Simulation summary

* CHNH₂* → NH₂* + CH* on Al/Ru-terminated RuAl(110): RPBE//rev-vdW-DF2 (remark: not checked against measurements) reaction energy with each species adsorbed separately -0.64 eV
* amorphous indium-gallium oxide (3:1 In:Ga), O atom (bonded to 2 In and 1 Ga; 3.66 Å from the defect) at interstitial H (charge -1; as a hydroxyl; nearest metals Ga at 2.3 Å, In at 2.7 Å, In at 2.8 Å, In at 2.9 Å and In at 3.1 Å): DFT-r2SCAN (remark: not checked against measurements; a learned potential made the glass; metals trap two of the electrons, and in HSE06 such forms are almost never as stable as charge +1; includes a lasting rearrangement of the glass; without the cell's charged background, about 0.2 eV higher per unit of positive charge; with the core hole its sign may differ) initial-state ΔBE(O 1s) vs. the O mean in the defect-free film -0.07 eV, O 1s BE shift (initial state only, same atom, defective minus pristine) -0.34 eV
* LiF(100), ligand transfer F* + SiI(CH3)3 → I* + SiF(CH3)3, which hands I to a top Li atom (originally bonded to 5 F), A = 1.18 nm² per surface cell: HSE06-D3(BJ)//r2SCAN+rVV10 (remark: not checked against measurements; the product has a lower form) ΔE (separated reactants → separated products) 1.06 eV, desorption energy of the volatile product 1.34 eV
* Si(110), with one H on each top Si atom, etch step (*Si)(*SiH)2SiH → the surface without it + SiH2(g) (SiH2 leaving, with its neighbour's H), 1.25 nm² cell: r2SCAN+rVV10 (remark: a structure isn't fully relaxed; its k-points omit Γ, so the gap may be too wide; the saddle covers only part of the step) calculated thin-slab band gap including surface states at the transition state 0.73 eV
* cubic CoSi₂ (Fm3̄m, #225), randomly distributed substitutional Ag on Co sites, mean over directions with stationary atoms, defect-to-lattice-site ratio 2.9:100, or 9% of the cobalt positions: PBEsol + Kubo-Greenwood (remark: the extrapolation to zero broadening is over 20% unsure) residual resistivity ρ_0 8.8 μΩ·cm, ρ_res/c (c = defect concentration) 3.0 μΩ cm per % of sites
* monoclinic HfO₂, N in an interstitial position paired with Sn substituting for Hf (Nᵢ–Sn_Hf), charge +2, spin 1/2, about C1 symmetry, nucleus: O with 1 N at 1.34 Å and 2 Hf at 2.19 to 2.26 Å, 1.34 Å from the atom with the most spin: DFT-HSE06 isotropic ¹⁷O HFCC -18.2 MHz, ¹⁷O anisotropic HFCC A_aniso (A∥ = A_iso + 2A_aniso) -28.5 MHz, ¹⁷O quadrupole coupling constant -11.4 MHz, quadrupole asymmetry parameter 0.22, site spin magnetisation (Voronoi-cell integration) 0.148 electrons, local s-channel spin population (PAW-sphere projection) 0.003 electrons
* free-standing TiO₂ in the rutile structure (P42/mnm, (110) slab, thickness = 6 cation layers), 2×1 cell, bare, doped with 2 N for O and 1 O vacancy per 38 Å² cell, dopants in the outermost cation layer: one-shot HSE06 on r2SCAN+rVV10 orbitals and geometries (remark: not checked against measurements; the k-mesh can miss a band edge) ionisation energy at the face closer to the dopants 7.08 eV, ionisation potential of the surface furthest from the dopants 7.89 eV
* α-cristobalite SiO₂(101) surface with 4.9 single silanol groups per nm², Si atom (in C4H13N2O3Si; bonded to O and 2 N, and to O of the surface) of the adsorbed product of the step O-SiH(NMe2)2* + O3 → O-Si(NMe2)2(OOOH)* (earlier: SiH(NMe2)3 binds at O-H and loses NMe2 as HNMe2), areal coverage of 0.61 per square nanometer: r2SCAN ΔSCF on r2SCAN+rVV10 geometries (remark: its lab check passed, but had no case like this; the product may have lower forms) E_B(Si 2p3/2) (adsorbate-free surface E_vac = 0, calibrated to one experimental line) 107.77 eV, Si 2p3/2 core-level shift with respect to the substrate line -0.87 eV, Si 2p3/2 initial-state shift vs. the substrate line -0.60 eV, Si 2p3/2 XPS shift due to final-state effects, measured from the substrate's own peak -0.27 eV
* amorphous oxide with a metal composition of In:Ga:Zn = 1:3:6, Ga atom (bonded to 4 O; 3.77 Å from the defect) at an O vacancy holding two H (charge 0; as two H on metals; the missing O was bonded to 4 Zn; nearest metals Zn at 1.8 Å, Zn at 2.1 Å, Zn at 2.4 Å, Zn at 2.8 Å and Ga at 3.4 Å): HSE06 on r2SCAN geometries (remark: such values missed their lab check; a learned potential made the glass) ⁷¹Ga C_Q 16.6 MHz
* step N₂H₄* → NH₂NH* + H* on DMPD-precovered Ru(0001) (1.3 DMPD/nm²), 1.59 nm² cell, dmpd: 2,4-dimethylpentadienyl: harmonic transition-state theory on optB88-vdW//rev-vdW-DF2 (remark: the same calculation in rev-vdW-DF2 missed its lab check on clean surfaces' barriers) log10(k_f/s⁻¹) at 200 °C 6.7, log10(k_f/s⁻¹) at 300 °C 7.9, log10(k_f/s⁻¹) at 400 °C 8.7, base-10 logarithm of the per-site reverse rate constant in s⁻¹ at 300 °C and unit coverages 1.5
* H₃O⁺-mediated Si–N hydrolysis in the SiN_x cluster model Si(NH₂)₃-NH₂ in aqueous acid, explicit solvation by 4 further H2O, 1 mol dm⁻³ etchant, by an associative mechanism: ωB97M-V/SMD//B3LYP-D4 (remark: this method missed its lab check; a structure keeps a stray imaginary mode) Gibbs free energy at 25 °C of adduct intermediate Int1 referenced to the infinitely separated reactants -29.3 kJ/mol
* (100) surface of δ-ZnCl₂, reaction Zn* + Cl* + HI(g) → ZnI* + HCl(g) at a top Zn atom (originally bonded to 4 Cl), A = 1.82 nm² per surface cell: r2SCAN+rVV10 (remark: not checked against measurements) ΔE of ligand uptake -0.25 eV
* CH₃CH(CH₃)OH* on Ir(111) bearing 2.5 pre-adsorbed N,N′-dimethylacetamidinate (Me-amd) ligands per nm², 1.61 nm² cell, Me-amd: N,N'-dimethylacetamidinate: RPBE//rev-vdW-DF2 (remark: the same calculation in rev-vdW-DF2 missed its lab check on clean surfaces) E_ads (negative if bound) 0.34 eV
* sixfold-coordinated site on ScF₃(100), reaction Sc* + F* + Ga(NMe2)3(g) → Sc(NMe2)* + GaF(NMe2)2(g) at a top Sc atom (originally bonded to 6 F), A = 1.62 nm² per surface cell: r2SCAN+rVV10 (remark: not checked against measurements) ΔE of ligand uptake 0.37 eV
* Cp loss from adsorbed molybdenocene dihydride, MoH2Cp2* → MoH2(Cp)* + (Cp)*, on O-precovered Mo(110) (6.8 O per nm²), lateral cell area: 1.75 nm²: harmonic transition-state theory on RPBE//rev-vdW-DF2 (remark: may be too fast, as any rise to the separated fragments isn't counted) log10 of the reactive sticking probability at 300 °C, assuming no blocking by the layer 0.0
* pristine β-Si₃N₄(0001), O atom (in C3H7O; bonded to C, and to Si of the surface) of reacted iPrOH (split into C3H7O (on Si) and H (on N)), areal coverage of 0.67 per square nanometer: r2SCAN on r2SCAN+rVV10 geometries (remark: the surface is metastable, as it has a lower form; other products may be lower) Bader charge on O in the ground state -1.41 e, Bader charge on core-ionised O, counting the hole's positive charge -0.80 e, adsorbate Bader electron gain in the core-hole state (overstates charge transfer) 0.18
* F elimination from adsorbed SiFI₃ to adsorbed SiI₃ on Si-terminated ZrSi₂(021) (lattice axes c < a < b): harmonic transition-state theory on rev-vdW-DF2 (remark: this method missed its lab check on barriers; the path may rise further; only an estimate, as no saddle converged; further bonds break past the saddle) log10(k_f/s⁻¹) at 200 °C 11.9, log10(k_f/s⁻¹) at 300 °C 12.0, log10(k_f/s⁻¹) at 400 °C 12.0, base-10 logarithm of the per-site reverse rate constant in s⁻¹ at 300 °C and unit coverages 2.7, log₁₀ of the surface reaction probability per collision from the gas phase at 300 °C 0.0
* Al(C₂H₅)₃(ads) on (Al,Ir)-terminated IrAl(110) with Cl preadsorbed at 6.8 nm⁻², lateral cell area: 1.02 nm²: RPBE//rev-vdW-DF2 (remark: the same calculation in rev-vdW-DF2 missed its lab check on clean surfaces; an adsorbed state may be short-lived; it may split as it lands) E_ads (negative if bound) 0.30 eV
* HCl on Si-terminated NbSi₂(101̄2) with 5.2 Cl atoms per nm² preadsorbed, lateral cell area: 1.53 nm²: optB88-vdW//rev-vdW-DF2 (remark: the same calculation in rev-vdW-DF2 missed its lab check on clean surfaces) E_ads (negative if bound) -0.38 eV, change in adsorbate binding energy from the clean surface (positive = weakened, negative = strengthened) -0.11 eV
* carbon ingress at the Ni/Si-terminated (010) face of NiSi, cell convention b < a < c, C, 1.7 nm⁻², most stable site with depth d ≤ 2.15 Å → most stable site with 2.15 Å ≤ d ≤ 4.3 Å: r2SCAN+rVV10 + harmonic transition-state theory on rescaled rev-vdW-DF2 geometries and vibrations (remark: not checked against measurements; a host atom moved far off its site; the saddle leads to a state with a displaced host atom) common logarithm of the first-order rate constant (s⁻¹) at 200 °C -6.5, common logarithm of the first-order rate constant (s⁻¹) at 300 °C -3.2, common logarithm of the first-order rate constant (s⁻¹) at 400 °C -0.8
* AbbA–BccB–CbbC–BaaB-stacked 4L GaSe, stacking notation starts at the bottom, capitals mark anions: rev-vdW-DF2 (remark: not checked against measurements) in-plane lattice constant held at the single-layer value 3.783 angstrom, electrostatic potential difference (vacuum above minus vacuum below) -48.6 mV, OOP 2D polarization (positive when pointing up) -0.430 pC/m
* ZrO₂ in the amorphous state, reaction Zr-O + H2S → Zr-SH + H-O of one molecule with one Zr-O bond, one site picked for a low-lying product, d(Zr–O) = 1.96 Å, ∠Zr–O–Zr = 146°, attacked Zr bound to 6 O, leaving O to 2 Zr: r2SCAN on r2SCAN+rVV10 geometries (remark: barely checked against measurements; a learned potential made the glass; other bonds change too; probably about 0.2 eV too low, to judge by coupled cluster on molecules; the search is unsure in glasses with a metal) transition state energy E_TS (referenced to the free gas and pristine glass) 1.84 eV, activation energy relative to the molecule's lowest-energy state next to the bond 0.56 eV
* an O vacancy near the interface of amorphous HfO2 on amorphous In2O3, 0.6 Å into the amorphous In2O3 from interface 1, at a site bonded to 1 Hf + 2 In, Fermi level at the VBM of amorphous In2O3, against O2 molecules: DFT-r2SCAN (remark: one site in one model; not checked against measurements) E_f (q = +1) 1.93 eV, E_f (q = 0) 3.11 eV
* a free-standing (0001) film of 10 cation layers cut from wurtzite (P63mc) ZnO, 2×2 cell, with 1 × (O²⁻ added on the positive face and O²⁻ taken off on the negative face) per 36 Å² cell: r2SCAN+rVV10 (remark: not checked against measurements; the relaxation didn't fully converge) cation interlayer relaxation Δd_7,8 vs. bulk (counted from the P+ surface) 0.3 %, cation interlayer relaxation Δd_8,9 vs. bulk (counted from the P+ surface) 0.2 %, cation interlayer relaxation Δd_9,10 vs. bulk (counted from the P+ surface) 0.2 %
* amorphous gallium-zinc oxide (1:1 Ga:Zn), O atom (bonded to 1 Ga and 3 Zn; 3.36 Å from the defect) at an O vacancy holding two H (charge +2; as one H on metal and a hydroxyl; the missing O was bonded to 1 Ga and 2 Zn; nearest metals Ga at 1.7 Å, Zn at 2.1 Å, Zn at 2.1 Å, Zn at 2.9 Å and Zn at 3.8 Å): HSE06 on r2SCAN geometries (remark: such values missed their lab check; a learned potential made the glass) ¹⁷O C_Q 3.28 MHz
* C on Hf's site near the interface of amorphous HfO2 on amorphous SiO2, 0.1 Å into the amorphous SiO2 from interface 2, at a site bonded to 7 O: DFT-HSE06 (remark: one site in one model) total spin magnetic moment (q = -4) 0.00 Bohr magnetons, distance from the C atom to its nearest bonded neighbor, O, in the -4 charge state 1.237 angstrom, IAO charge of the C atom, charge state -4 -0.17 e
* alpha-Al₂O₃, Pt substituting for Al (PtAl), M_tot = 1 μ_B at q = -2, M_tot = 0 μ_B at q = -3: HISS + one-dimensional multiphonon theory with HSE06 coupling (remark: one charge is never the lowest (negative U); depends on where the coupling is taken; such values missed their lab check badly, and real capture can be far faster) direct MPE electron capture cross section at 300 K (initial charge -2) 9.6e-22 cm²
* interstitial Ag in amorphous SiOCN containing 11% H, in charge state +1, mean value across supercells: r2SCAN+rVV10 on r2SCAN geometries (remark: not checked against measurements; the glass is a bond-switching model) overall barrier to travel 10 Å from the most stable position 0.91 eV
* TiN(111)/o-Hf₀.₅Zr₀.₅O₂/TiN(111) capacitor with 5.6 excess O atoms/nm², Zr atom (bonded to 8 O at 2.01 to 2.44 Å; bonded to the added O; 2.8 Å into the orthorhombic Hf0.5Zr0.5O2 from the electrode's outer plane that the polarization points away from) at interstitial O (1.5 Å into the orthorhombic Hf0.5Zr0.5O2 from the electrode's outer plane that the polarization points away from) in a stack: LAK ΔSCF on r2SCAN geometries (remark: atoms' shifts narrowly missed their lab check; one small model of the interface; the oxide has a head-to-head domain wall; includes a wider rearrangement of the stack; atoms move off their sites; a final state screened by an electron from the metal, up to 1 eV under the poorly screened one; the oxide's binding energies are probably too high) shift in Zr 3d core-electron binding energy (CEBE) on going from ZrF₄ gas (vacuum-level zero) to the solid (Fermi-level zero) -9.20 eV
* pair of neutral Lu and Ta atoms in vacuum, lowest state identified, atoms colliding head-on, vs. initial relative kinetic energy: scalar-relativistic Hartree-Fock (remark: not checked against measurements; lacks spin-orbit coupling, which matters here) r_min at 1 eV 2.192 angstrom, r_min at 3 eV 2.021 angstrom, r_min at 10 eV 1.749 angstrom, r_min at 30 eV 1.483 angstrom, r_min at 100 eV 1.203 angstrom
* amorphous oxide with a metal composition of In:Ga:Zn = 5:1:6, Zn atom (neighbours O at 1.99, 2.06 and 2.07 Å; H at 1.64 Å; nearest metal In at 2.90 Å; 1.64 Å from the defect) at an O vacancy with one H 2.7 Å away (charge -1; as H on metal; the missing O was bonded to 1 In, 1 Ga and 1 Zn; the metals nearest to the vacant site are Ga at 1.6 Å, Zn at 1.7 Å, In at 2.3 Å, Zn at 3.2 Å and Zn at 3.7 Å): HSE06 ΔSCF on r2SCAN geometries (remark: not checked against measurements; a learned potential made the glass; it may ionize in a larger cell; metals trap two of the electrons, and in HSE06 such forms are almost never as stable as charge +1; without the cell's charged background, about 0.2 eV higher per unit of positive charge) Zn 2p chemical shift in binding energy, referenced to the average of all Zn sites in the defect-free film -0.20 eV
* tetragonal BaTiO₃, C substituting for O (CO), at the 2c position, 2 × Ti at ⟨d⟩ = 1.99 Å, under the growth limit most favourable to the dopant (Δμ_C = 0 eV, Δμ_O = -4.55 eV, zero = pure element): r2SCAN with HSE06 band edges (remark: the perfect host is probably unstable at 0 K; not checked against measurements) formation energy at the VBM for charge state +5 -8.04 eV, formation energy at the VBM for charge state +2 -1.53 eV, formation energy at the VBM for charge state +1 0.81 eV